* Mg2TiTaN4 in No. 10: SevenNet-0 (machine-learned potential) lowest zone-center optical phonon frequency (negative if imaginary) 84.28 1/cm
* CuGaSe2 in P-4m2: HSE06 lowest zone-center optical phonon frequency (negative if imaginary) 67.80 1/cm
* Ge3Si2C in P3m1: HISS lowest zone-center optical phonon frequency (negative if imaginary) 81.57 1/cm
* Bi2Se2Te in No. 71: rev-vdW-DF2 lowest zone-center optical phonon frequency (negative if imaginary) -37.01 1/cm
* AgIn2AsSe2 in No. 119: PET-OMat-S (machine-learned potential) lowest zone-center optical phonon frequency (negative if imaginary) 34.36 1/cm, directionally averaged lattice thermal conductivity κL at 300 K 2.136 W/m·K, κ_lat ⊥ c at 300 K 2.485 W/m·K, c-axis component of the lattice thermal conductivity tensor at 300 K 1.438 W/m·K, κl,avg (300 K, no isotope scattering) 2.143 W/m·K
* FrPdO2 in No. 63: PET-MAD-S 1.6 (machine-learned potential) lowest zone-center optical phonon frequency (negative if imaginary) -28.76 1/cm
* Ba2Sb2S5 in No. 14: r2SCAN lowest zone-center optical phonon frequency (negative if imaginary) -76.38 1/cm, ε∞ (isotropic average) 6.750, static refractive index n(0) averaged over directions 2.598
* enargite-type Cu3PS4, (001) plane strained biaxially by -1.6%: PBEsol lowest zone-center optical phonon frequency (negative if imaginary) 64.37 1/cm